Computed values

Calculations on bis(ethylcyclopentadienyl)ruthenium adsorbed on a full inhibitor layer of trimethylamine (bound by NMe3 → C3H8N* + ½ H2; 3.2 per nm²) on pristine Ru(0001) (1.57 nm² cell) with optB88-vdW//r2SCAN+rVV10 (remark: not checked against measurements) yield a ΔE_ads for the molecularly adsorbed state (negative = stable) of -0.95 eV. With ωB97M-V//r2SCAN+rVV10, we obtain for CF3C2H4SH adsorbed on a-Al2O3 (7.2 OH/nm²) (1.11 nm² cell) (remark: not checked against measurements; one patch of a glass that a learned potential made; the slab has a lower form) a ΔE_ads for the molecularly adsorbed state (negative = stable) of -1.02 eV. Calculations on pinacolborane adsorbed on SiOCH model surface of methylated a-SiO2 (2.8 Si-CH3/nm², 1.4 OH/nm²) (1.45 nm² cell) with rev-vdW-DF2//r2SCAN+rVV10 (remark: not checked against measurements; one patch of a glass that a learned potential made; the slab may have a lower form) yield a ΔE_ads for the molecularly adsorbed state (negative = stable) of -0.71 eV. With optB88-vdW//r2SCAN+rVV10, we obtain for HfCl4 adsorbed on a full inhibitor layer of CF3COOH (bound by CF3COOH → C2O2F3* + ½ H2; 6.1 per nm²), less one molecule per cell, on pristine Cu(111) (1.48 nm² cell) (remark: not checked against measurements; it binds more strongly between the inhibitors) a ΔE_ads for the molecularly adsorbed state (negative = stable) of -0.80 eV. With r2SCAN+rVV10, we obtain for MoOCl4 adsorbed on hydroxylated monoclinic ZrO2(-111), with 4.5 bridging OH per nm² (1.33 nm² cell) (remark: not checked against measurements; includes a rearrangement of the surface) a ΔE_ads for the molecularly adsorbed state (negative = stable) of -2.44 eV. With HSE06-D3(BJ)//r2SCAN+rVV10, we obtain for H2 adsorbed on a full inhibitor layer of acetic acid (bound by AcOH + OH* → C2H3O2* + H2O; 5.7 per nm²) on OH-covered wurtzite CoO(0001) (5.7 bridging OH/nm²) as a model for the native oxide on Co (1.40 nm² cell) (remark: r2SCAN+rVV10 missed its lab check on layers' densities and losses) a ΔE_ads for the molecularly adsorbed state (negative = stable) of -0.10 eV. With HSE06-D3(BJ)//r2SCAN+rVV10, we obtain for dimethylbis(methylcyclopentadienyl)hafnium adsorbed on a full inhibitor layer of acetic acid (bound by AcOH + OH* → C2H3O2* + H2O; 6.7 per nm²), less one molecule per cell, on a-HfO2 (6.7 OH/nm²) (1.19 nm² cell) (remark: not checked against measurements; one patch of a glass that a learned potential made) a ΔE_ads for the molecularly adsorbed state (negative = stable) of -0.83 eV. With rev-vdW-DF2//r2SCAN+rVV10, we obtain for MoF6 adsorbed on a full inhibitor layer of trimethoxy(propyl)silane (bound by Si(nPr)(OMe)3 → SiC5H13O2* + CH2O* + ½ H2; 2.0 per nm²), less one molecule per cell, on pristine W(110) (1.48 nm² cell) (remark: not checked against measurements; the reference layer relaxed to a lower form) a ΔE_ads for the molecularly adsorbed state (negative = stable) of -3.26 eV. With rev-vdW-DF2//r2SCAN+rVV10, we obtain for bis(ethylcyclopentadienyl)ruthenium adsorbed on a full inhibitor layer of methanesulfonic acid (bound by MeSO3H + NH2* → CH3SO3* + NH3; 3.4 per nm²) on a-Si3N4 with an areal density of 4.3 per nm² for NH2 and 4.3 per nm² for NH (1.16 nm² cell) (remark: not checked against measurements; one patch of a glass that a learned potential made; the slab has a lower form) a ΔE_ads for the molecularly adsorbed state (negative = stable) of -0.68 eV. Calculations on MoO2Cl2 adsorbed on a full inhibitor layer of benzaldehyde (bound by benzaldehyde → C7H5O* + ½ H2; 2.0 per nm²) on bare Mo(110) (1.54 nm² cell) with optB88-vdW//r2SCAN+rVV10 (remark: not checked against measurements) yield a ΔE_ads for the molecularly adsorbed state (negative = stable) of -2.20 eV. With r2SCAN+rVV10, we obtain for MoO2Cl2 adsorbed on a full inhibitor layer of CF3COOH (bound by CF3COOH → C2O2F3* + ½ H2; 5.6 per nm²) on pristine TiN(100) (1.78 nm² cell) (remark: not checked against measurements) a ΔE_ads for the molecularly adsorbed state (negative = stable) of -0.30 eV. With optB88-vdW//r2SCAN+rVV10, we obtain for tricarbonyl(trimethylenemethane)ruthenium adsorbed on a full inhibitor layer of butylphosphonic acid (bound by BuPO3H2 + OH* → PC4H10O3* + H2O; 1.4 per nm²), less one molecule per cell, on model native oxide of W: a-WO3, 4.1 OH nm⁻² (1.46 nm² cell) (remark: not checked against measurements; one patch of a glass that a learned potential made) a ΔE_ads for the molecularly adsorbed state (negative = stable) of -0.91 eV. With r2SCAN+rVV10, we obtain for HfCl4 adsorbed on a full inhibitor layer of acetylacetone (enol) (bound by Hacac → C5H7O2* + ½ H2; 2.7 per nm²), less one molecule per cell, on pristine Co(0001) (1.47 nm² cell) (remark: not checked against measurements) a ΔE_ads for the molecularly adsorbed state (negative = stable) of -2.44 eV. With optB88-vdW//r2SCAN+rVV10, we obtain for MoF6 adsorbed on amorphous Si2N2O with 1.7 NH2, 3.4 OH and 3.4 NH per nm² (1.18 nm² cell) (remark: not checked against measurements; includes a surface proton's move; one patch of a glass that a learned potential made; the slab has a lower form) a ΔE_ads for the molecularly adsorbed state (negative = stable) of -1.17 eV.